First-principles data

GGA-PBEsol run on B2 CsBr finished: lattice constant a = 4.247 Å, density = 4.614 g/cm³, mean distance to the nearest neighbour = 3.678 Å, shortest distance from Cs to another atom = 3.678 Å; vs expt.: a = 4.29 Å (CsCl type), density 4.44 g/cm³ (Tl-activated scintillator)
PBE+D3 run on orthorhombic GeSe2 (Ibam, #72) (remark: doubtful) finished: hole mass (harmonic mean over directions) = 1.406 m_e